First-principles data

| Crystal | System | Method | Remark | Mean energy of the lowest majority-spin Hf d level in the conduction band (above the valence band edge) [eV] | Bottom of the lowest majority-spin Hf d level in the conduction band (above the valence band edge) [eV] | Top of the lowest majority-spin Hf d level in the conduction band (above the valence band edge) [eV] | Filling of the lowest majority-spin Hf d level in the conduction band [%] | Share on Hf of the lowest majority-spin Hf d level in the conduction band [%] |
|---|---|---|---|---|---|---|---|---|
| F-43m GaAs containing 6.9×10²⁰ cm⁻³ of Hf_Ga defects (3.12% of Ga sites) | periodic array of neutral dopants, at the undoped r2SCAN lattice, no spin-orbit coupling | LAK on r2SCAN geometries | not checked against measurements | 1.56 | 1.45 | 1.69 | 49 | 63 |